Computed values

1. tetragonal Yb₂InGe₂ (space group P4/mbm): DFT (r2SCAN) Ge quadrupolar coupling constant C_Q (absolute value) 65.0 MHz, highest Ge NQR frequency 10.8 MHz
2. GdLu(PO4)2 (space group I-4m2): DFT (r2SCAN) volume 11.9 Å3/atom
3. cubic ZrTi₃N (space group Pm-3m): DFT (r2SCAN) volume-specific absorption cross-section σ_abs/V of a small sphere in H₂O (400–700 nm) 12 μm²/μm³, volume-specific absorption cross-section σ_abs/V of a small sphere in H₂O (700–1350 nm) 5.2 μm²/μm³
4. orthorhombic Zr₃Co₄Ge₂Si₂ (space group Immm): DFT (r2SCAN) E_f -0.72 eV atom⁻¹
5. orthorhombic La₂SnN (space group Cccm): r2SCAN+rVV10 elastic constant C44 18.0 GPa, elastic constant C55 8.8 GPa, elastic constant C66 25.6 GPa
6. Ba3MnGe2O8 (space group P-3m1): r2SCAN+U net magnetization 0.00 μB/atom
7. monoclinic Rb₄K₃F₈ (space group C2/m): DFT (r2SCAN) nearest-neighbour bond length d(Rb–F) 2.62 angstrom, nearest-neighbour bond length d(K–F) 2.70 angstrom
8. monoclinic Ag₂SnTe₃ (space group Cc): r2SCAN+rVV10 mean Bader charge on silver atoms 0.13 e, mean Bader charge on tin atoms 0.79 e, mean Bader charge on tellurium atoms -0.35 e